Relaxed structures from a DFT study of gaseous Te(NH2)(NHtBu); name: amido(tert-butylamido)tellurium

They can include metastable forms and fragments. An ion may have rearranged or come apart. Learned potentials proposed many of the starting structures.

The neutral form of Te(NH2)(NHtBu) (4 C, 12 H, 2 N and 1 Te atoms, singlet), relaxed in ωB97X-D3(BJ):
19
pbc="F F F"
Te -2.13 1.374 0.734
N -1.674 1.076 2.663
H -2.047 0.222 3.053
H -0.694 1.166 2.889
C 1.036 -0.126 0.722
C 0.191 -0.17 -0.56
C 0.57 1.001 -1.471
C 0.432 -1.496 -1.293
N -1.256 -0.102 -0.276
H 0.728 -0.919 1.422
H 0.919 0.847 1.226
H 2.106 -0.258 0.496
H 1.645 0.977 -1.708
H -0.001 0.954 -2.411
H 0.349 1.962 -0.981
H -0.18 -1.548 -2.206
H 1.491 -1.598 -1.575
H 0.171 -2.353 -0.649
H -1.656 -1.007 -0.074

The cation of Te(NH2)(NHtBu) (4 C, 12 H, 2 N and 1 Te atoms, charge +1, doublet), relaxed in ωB97X-D3(BJ):
19
pbc="F F F"
Te -1.766 1.464 0.793
N -2.607 0.634 2.357
H -3.575 0.361 2.231
H -2.476 1.13 3.231
C 1.867 -0.267 0.282
C 0.519 -0.16 -0.444
C 0.475 1.072 -1.346
C 0.216 -1.438 -1.238
N -0.531 -0.016 0.586
H 1.883 -1.133 0.961
H 2.077 0.643 0.864
H 2.672 -0.402 -0.456
H 1.246 0.995 -2.126
H -0.495 1.161 -1.865
H 0.683 1.997 -0.781
H -0.758 -1.368 -1.745
H 0.995 -1.592 -1.999
H 0.209 -2.321 -0.579
H -0.635 -0.76 1.273

The anion of Te(NH2)(NHtBu) (4 C, 12 H, 2 N and 1 Te atoms, charge -1, doublet), relaxed in ωB97X-D3(BJ):
19
pbc="F F F"
Te -1.912 0.528 1.58
N -1.988 0.466 3.805
H -2.203 -0.485 4.097
H -1.061 0.667 4.175
C 1.18 -0.753 0.17
C 0.215 -0.048 -0.807
C 0.562 1.445 -0.871
C 0.394 -0.665 -2.208
N -1.185 -0.178 -0.407
H 0.942 -1.829 0.231
H 1.059 -0.326 1.178
H 2.236 -0.648 -0.142
H 1.611 1.601 -1.18
H -0.102 1.952 -1.59
H 0.403 1.908 0.115
H -0.286 -0.174 -2.923
H 1.432 -0.56 -2.573
H 0.147 -1.741 -2.19
H -1.445 -1.16 -0.461
